{"formula": "monoclinic As2Te3", "case": "+2% biaxial strain in the (001) plane", "xc": "r2SCAN+D3(BJ)", "lowest optical phonon at the zone centre (negative if imaginary) [cm⁻¹]": 39.02}
{"formula": "tetragonal Mg4Mn4Si3Ge", "sg": "I4mm, #107", "case": "+1.5% uniaxial strain along [110], other dimensions held", "xc": "r2SCAN", "remark": "not the ground state; doubtful: the cells may be in different spin or electronic states, so their differences needn't come from the stated change", "lowest optical phonon at the zone centre (negative if imaginary) [cm⁻¹]": 115.7}